Q: What does HSE06 ΔSCF on r2SCAN+rVV10 geometries give for a Cl atom (in ClMoO2; bonded to Mo) of reacted MoO2Cl2 (split into ClMoO2 (on O) and Cl (on Ga)) on OH-terminated amorphous InGaZnO4 (6.9 OH nm⁻²) (coverage = 0.86/nm2) (remark: its lab check passed, but had no case like this; one small patch, and a learned potential made the glass; the surface is metastable, as it has a lower form; other products may be lower)?
A: The Cl 2p3/2 BE (vs. E_vac of the adsorbate-free surface, one-point calibration to experiment) is 204.62 eV.

Task: estimate the PBEsol ΔSCF on r2SCAN+rVV10 geometries result for a Hf atom (in H3HfO3; bonded to 3 O, and to 2 O of the surface) of the adsorbed product of the step O-HfCl(OH)2* + H2O → O-Hf(OH)3* + HCl (earlier: HfCl4 binds at O-H and loses Cl as HCl, then H2O replaces the grafted group's Cl with OH, releasing HCl (twice)) on (101) surface of α-cristobalite SiO2 with a single-silanol density of 4.9 nm⁻² (coverage = 0.61/nm2) (remark: its lab check passed, but had no case like this; its calibration, in a metal, may not carry over; the product may have lower forms; less sure for a transition metal in a compound).
Answer: Hf 4f7/2 BE (vs. E_vac of the adsorbate-free surface, one-point calibration to experiment) 22.52 eV